With transition-state theory on rev-vdW-DF2//r2SCAN+rVV10 (no better than guessing on published processes), we obtain for the initial uptake of HfCl4 after the inhibitor bis(dimethylamino)dimethylsilane (100 Pa; a full layer wherever it stays) on bare Cu(111) versus amorphous Ta2O5 with 4.7 OH per nm² (precursor at 10 Pa) (remark: this method missed its lab check on sticking probabilities; first steps on ideal surfaces, not a film's selectivity; one patch of a glass that a learned potential made; the limits are for a further step that takes 1 s or no time; the slab has a lower form; this approach missed its lab check on selectivity) a lower limit of log_10[R_uptake(Cu(111))/R_uptake(Ta2O5)] at 150 °C of 10.7 and an upper bound on log10 of the uptake-rate ratio, Cu(111) to Ta2O5, at 150 °C of 19.5.